Simulation summary

Formula; Case; Functional; Remark; Result
wurtzite Al0.67Sc0.33N co-doped with Zn (4.17% of cation sites) and Ti (4.17% of cation sites); fully relaxed, single Al28Sc16Ti2Zn2N48 SQS; r2SCAN+rVV10; -; "volume per cation site 23.26 Å³; c/a ratio 1.524; mean internal parameter u 0.3963"
R-type WS2 homobilayer with AbA BcB stacking; -1% equibiaxial strain, bottom-up stacking notation, uppercase anions; DFT (LDA); not checked against measurements; computed band gap 1.40 eV
reaction Ni(acac)2* + H* → Ni(acac)* + Hacac* on Al/Ni-terminated NiAl(110); Hacac: acetylacetone (enol), acac: acetylacetonate; optB88-vdW//rev-vdW-DF2; this method puts whole depositions too far uphill; reaction energy (each species adsorbed separately) 0.30 eV
interstitial N at the coincidence interface of C54 TiSi2(001) with bcc Ta(110); solute areal density 1/(1.18 nm²), lattice-matched with 6:15 surface cells at a relative rotation of 10.7°, Ta lattice strained 1.6% and 0.2%, lattice parameters ordered a < b < c; DFT-PBEsol; "the same calculation in r2SCAN missed its lab check; an idealized interface, with no sites tried inside the Ta; the conductor would break within itself first"; Rice-Wang change in the work of separation per solute atom (negative if embrittling) (solute on the TiSi2 fracture surface) 0.68 eV
gaseous BMe(OSiMe3); name: methyl(trimethylsiloxo)boron; ωB97M-V//ωB97X-D3(BJ); not checked against measurements; adiabatic ionization energy 4.92 eV
reaction Ti(CH3CH(CH3)O)2* → Ti(CH3CH(CH3)O)(CH3C(CH3)O)* + H* on N/Ti-terminated TiN(100); -; rev-vdW-DF2; this method puts whole depositions too far uphill; reaction energy (each species adsorbed separately) 1.11 eV
the aqueous cleavage of the Si-Br bond of Si(SiH3)3-Br (a cluster model of silicon after a halogen's etch) by HF; 1 further explicit water, etchant at 1 mol/L, associative path; LC-ωPBE-D3(BJ)/SMD//B3LYP-D4; this method missed its lab check; "Gibbs energy of the reactant complex relative to the separated reactants (25 °C) 33.1 kJ/mol; Gibbs energy of the first transition state relative to the separated reactants (Si-F forms and H transfer, 25 °C) 41.6 kJ/mol; Gibbs energy of the intermediate relative to the separated reactants (adduct, 25 °C) 41.3 kJ/mol; Gibbs energy of the product complex relative to the separated reactants (25 °C) 29.8 kJ/mol"
beta-silicon nitride; Pt_Si defect, net magnetization 1 μB (q = -3), 0 μB (q = -4); hybrid DFT (HSE06); an unsure charge correction; "transition level above valence band (-3/-4) 4.34 eV; transition level below conduction band (-3/-4) 1.43 eV"